First-principles data

Sr8CuNiFe2Ge4O24 in P4mm
functional: r²SCAN
shear modulus: 107 GPa
E: 264 GPa

CaY2ThTe6 in P-31m
functional: r²SCAN+rVV10
shear modulus: 16 GPa
E: 40 GPa

La3PdGa in Cmmm
functional: r²SCAN
shear modulus: 10 GPa
E: 29 GPa

Lu2W3O12 in Pbcn
functional: r²SCAN
shear modulus: 20 GPa
E: 51 GPa

TbFeSi in P4/nmm
functional: GGA-PBEsol
shear modulus: 56 GPa
E: 143 GPa

Nb2CuZn2Al in C2/m
functional: GGA-PBEsol
shear modulus: 100 GPa
E: 249 GPa

Y3NiSi3 in Imm2
functional: r²SCAN
shear modulus: 57 GPa
E: 142 GPa

LaSiO3F in P-62c
functional: r²SCAN
shear modulus: 47 GPa
E: 124 GPa

Ba32OTe31 in R3m
functional: r²SCAN+rVV10
shear modulus: 18 GPa
E: 45 GPa

CrZr2VN4 in Imma
functional: r²SCAN
shear modulus: 160 GPa
E: 392 GPa

Sr12GdBi10Cu12ScS36 in Pm
functional: r²SCAN
shear modulus: 28 GPa
E: 72 GPa

BiSc3(BO3)4 in R32
functional: r²SCAN
shear modulus: 56 GPa
E: 151 GPa

Y2O2(CN2) in P-3m1
functional: r²SCAN+rVV10
shear modulus: 22 GPa
E: 63 GPa

Sr3Cd2P2Se2 in R-3m
functional: r²SCAN
shear modulus: 34 GPa
E: 83 GPa

ZrTiSi3Se in Cmcm
functional: r²SCAN
shear modulus: 66 GPa
E: 154 GPa

ReTe3 in Im-3
functional: r²SCAN+rVV10
shear modulus: 45 GPa
E: 116 GPa